| Formula | Space group | Functional | Computed VBM–CBM gap [eV] | experiment |
|---|---|---|---|---|
| HfGe53 | F-43m, cubic | r²SCANh | 0.95 | - |
| Be2Ge2AsP3 | Pc | G0W0 with spin-orbit coupling | 1.63 | - |
| UGeTe4 | Cmc21, orthorhombic | HSE06+D3 | 1.15 | - |
| Hg3ZnS4 | I-42m | an optimally tuned hybrid with spin-orbit coupling | 1.07 | - |
| Bi2O3 | P2/c, monoclinic | HSE06 | 3.23 | Bi2O3 (α, monoclinic, P21/c): band gap = 2.8 eV |
| NiTiTeO6 | P312, trigonal | HSE06 | 3.88 | - |
| Mg2CdSe3 | Cc, monoclinic | HSEsol | 2.79 | - |
| Ba7Ir2O13 | P1, triclinic | r2SCAN | 0.93 | - |
| B15PN16 | C2/m, monoclinic | HSE06+D3 | 3.93 | - |
| LiCuBeSnS4 | Pc, monoclinic | HSE06 | 2.65 | - |
| Bi3Mn2SbS8 | Cm, monoclinic | HSE06 | 1.65 | - |
| Sc2HfN3 | P4/nmm, tetragonal | LAK | 0.00 | - |